DFT results

At the PBEsol on r²SCAN geometries level, dissolved Li in Ti5Si3 (P63/mcm) (rich limits set by the pure elements or spontaneous vacancies, ignoring other compounds) (remark: not checked against measurements) shows an activation energy for interstitial diffusion at equilibrium under Ti-rich conditions, referenced to the most stable site of 0.65 eV and an activation energy for interstitial diffusion at equilibrium under Si-rich conditions, referenced to the most stable site of 1.89 eV.